## a-Ga₂O₃, Ga atom (bonded to 4 O at 1.81 to 1.86 Å) (the higher in coupling of 2 such), pristine, quenched model 4
HSE06 on r2SCAN geometries results
remark: such values missed their lab check; a learned potential made the glass
quadrupole interaction constant C_Q of the ⁷¹Ga nucleus: 9.9 MHz

## underdense amorphous InGaZnO₄ of density 5.24 g/cm³, Ga atom (bonded to 4 O at 1.81 to 1.95 Å), pristine, quenched model 6
LAK on r2SCAN geometries results
remark: such values missed their lab check; a learned potential made the glass
quadrupole interaction constant C_Q of the ⁷¹Ga nucleus: 23.6 MHz